Computed values

- Ni7RhAs7Se8S (100) surface (space group P1): the study of adsorption in BEEF-vdW (on RPBE's structures) standard deviation of the hydrogen adsorption energy over the BEEF-vdW ensemble 0.10 eV, standard deviation of the sulfur adsorption energy over the BEEF-vdW ensemble 0.23 eV, Bayesian error estimate (BEEF-vdW) for the difference in hydrogen and sulfur adsorption energies 0.21 eV